First-principles data

A (110)-oriented surface of Ga$_{2}$SiS [I$\bar{4}$2d, #122] (5.9 Å thick) was studied in HSE, where its calculated minimum vertical band gap equals 0.827 eV.